Calculated properties

[optB88-vdW//r²SCAN+rVV10] clean (0001) surface of ruthenium, reaction [C2H5S]* + Hf(NMe2)4 → NMe2* + [C2H5S]Hf(NMe2)3 (Hf(NMe2)4 = tetrakis(dimethylamido)hafnium) at a full inhibitor layer of diethyl disulfide (bound by Et2S2 → 2 C2H5S*; 2.5 per nm²), 1.57 nm² of surface per supercell (remark: not checked against measurements; from a constrained structure, not a true saddle): E_TS relative to the separated reactants = 1.01 eV, activation energy E_a referenced to the adsorbed state = 1.89 eV